Compound & System & Functional & Remark & O 1s binding energy shift without final-state effects, relative to the O average in the defect-free film [eV] & Initial-state ΔBE(O 1s) vs. the same atom without the defect [eV] \\
\hline
amorphous InGaZnO$_4$ & O atom (bonded to 2 In and 1 Ga; to 2 In, 1 Ga and 1 Zn without the defect; 3.88 Å from the defect) at interstitial H (charge -1; as a hydroxyl; nearest metals Zn at 2.4 Å, In at 2.6 Å, In at 2.6 Å, Zn at 2.8 Å and In at 3.2 Å) & r2SCAN meta-GGA & not checked against measurements; a learned potential made the glass; it may ionize in a larger cell; metals trap two of the electrons, and in HSE06 such forms are almost never as stable as charge +1; includes a lasting rearrangement of the glass; without the cell's charged background, about 0.2 eV higher per unit of positive charge; with the core hole its sign may differ & -0.40 & -0.11 \\